Calculated properties

formula & space group & functional & shear modulus G [GPa] & Young's modulus (Y) [GPa] \\
\hline
GdHS & P-6m2 & r2SCAN & 70 & 169 \\
sodium triselenide & Cmc2$_1$ & r²SCAN+rVV10 & 10 & 27 \\